According to AM05, a (110)-oriented LiBi surface (P4/mmm) (14.1-Å-thick slab) has a density of states within about 0.2 eV of the Fermi level of 0.458 states/eV per atom. According to RPBE, a (010)-oriented ScGaAlN<sub>3</sub> surface (Imm2) (4.3-Å-thick slab) has an electron affinity of 2.26 eV. At the rigid-ion Morse (force field) level, a (0001)-oriented Gd<sub>2</sub>O<sub>3</sub> surface (R-3c) (7.5-Å-thick slab) shows a surface energy of 1.24 J/m2. At the vdW-DF-C09 level, ordered Al<sub>0.5</sub>In<sub>0.5</sub>N (P-4m2) shows a shear modulus (Hill average) of 69.61 GPa, a Young's modulus (Hill average) of 181.9 GPa, a Poisson's ratio (Hill average) of 0.307, a longitudinal speed of sound in a polycrystal of 6.785 km/s, a transverse speed of sound in a polycrystal of 3.582 km/s and an elastic Debye temperature of 507.1 K. At the SevenNet-0 (machine-learned potential) level, Hf3ZrMo2N6 (R3) shows a shear modulus (Hill average) of 95.40 GPa, a Young's modulus (Hill average) of 253.5 GPa, an elastic constant C11 of 342.4 GPa, an elastic constant C12 of 146.7 GPa, an elastic constant C13 of 184.2 GPa and an elastic constant C33 of 592.1 GPa. According to SevenNet-l3i5 (machine-learned potential), Sb at the Te position (next to 3 Au and 1 In) in AuInTe<sub>2</sub> (R3m) (1 out of 14) has a substitution energy of 0.28 eV. According to DFT-r2SCAN, H substituting for O in RuO2 (Pa-3) (1 in 16) has a substitution energy of 3.01 eV. At the DFT-PBEsol level, the (110) surface of GeSiO4 (C2221) (5.0 Å film) shows a surface energy of 0.59 J/m2. According to DFT-PBE, IrRh<sub>2</sub> (P-3m1) (-1.6% biaxial strain in the (0001) plane ({111} of the parent cubic lattice)) has a lattice constant a of 2.675 Å and a lattice constant c of 6.717 Å. According to PBE+D3(BJ), a nanosheet of ordered Zr<sub>0.5</sub>Ti<sub>0.5</sub>Te<sub>2</sub> (P2/m) (thickness 1 layer) has an energy of formation of -0.63 eV/atom. According to DFT-PBE, TiVO<sub>4</sub> (Cm) has a volume of 11.8 Å³/atom. According to r2SCAN+rVV10, a nanosheet of Bi<sub>2</sub>InSbTe<sub>6</sub> (Pm) (thickness 1 layer) (remark: doubtful: it includes the strain energy of another functional's geometry) has an energy of formation of -0.19 eV/atom. According to revPBE, Br at the Se position in MoSeTe (P-6m2) (1 out of 8) has a calculated widest gap near the Fermi level of 0.364 eV and a calculated gap between filled and empty levels of 0.000 eV. At the DFT (LDA) level, Hf<sub>4</sub>C<sub>3</sub>N (Pm-3m) shows a shear modulus (Hill average) of 213.6 GPa, a Young's modulus (Hill average) of 510.5 GPa, an energy of mixing from HfN and HfC in the Fm-3m structure of -47.67 meV/atom, a Poisson's ratio (Hill average) of 0.195, a longitudinal speed of sound in a polycrystal of 6.473 km/s and a transverse speed of sound in a polycrystal of 3.983 km/s. According to DFT-r2SCAN, the (100) surface of B3Al2As5 (C2) (16.5 Å film) has an ionization energy of 4.81 eV. At the DFT-PBE level, the (11-20) surface of RuCuAl4 (R-3m) (8.2 Å film) (remark: doubtful: it includes the strain energy of another functional's geometry) shows a surface energy of 1.34 J/m2. At the DFT-PBE level, a (0001) slab of Ru (approximately 13 Å thick) shows a work function of 5.13 eV. At the PBE+D3(BJ) level, a nanosheet of ordered Hf<sub>0.5</sub>Ti<sub>0.5</sub>NCl (Pmm2) (thickness 1 layer) shows a mean distance to the nearest neighbour of 2.205 Å, a height between the outermost atoms of 5.419 Å, a lattice constant a of 3.367 Å and a lattice constant b of 4.027 Å. According to DFT-PBEsol, the (11-20) surface of MnFeNi (P3m1) (6.1 Å film) (remark: doubtful) has a density of states within about 0.2 eV of the Fermi level of 1.636 states/eV per atom. According to DFT-PBE, ScAl2P3 (P-6m2) has a density of states within about 0.2 eV of the Fermi level of 0.187 states/eV per atom. At the DFT-PBE level, a (010)-oriented ordered Sn<sub>0.5</sub>Si<sub>0.5</sub>O<sub>2</sub> surface (Cmmm) (6.4-Å-thick slab) shows a calculated band gap of 1.71 eV. At the vdW-DF-cx level, ordered Ga<sub>1.5</sub>Al<sub>0.5</sub>O<sub>3</sub> (R3) (remark: doubtful: it includes the strain energy of another functional's geometry) shows an energy of formation of -2.27 eV/atom. At the DFT-PBEsol level, a (11-20)-oriented WSiC<sub>2</sub> surface (P6<sub>3</sub>mc) (7.7-Å-thick slab) shows a mean distance to the nearest neighbour of 1.889 Å, a distance between the film's outermost nuclei of 6.517 Å and a shortest distance between two atoms of 1.791 Å. At the DFT-r2SCAN level, Ti<sub>3</sub>SeS<sub>2</sub> (Cm) (remark: doubtful: it includes the strain energy of another functional's geometry) shows an energy of formation of -1.52 eV/atom.